{"formula": "monoclinic HfO2", "sg": "P21/c, No. 14", "case": "tin substituting for hafnium (SnHf), q = +1, S = 1/2, approximately C1 symmetry", "xc": "r2SCAN on HSE06 geometries", "integrated spin density summed over all Hf sites [electrons]": -0.05, "integrated spin density summed over all O sites [electrons]": 1.05, "integrated spin density summed over all Sn sites [electrons]": -0.01}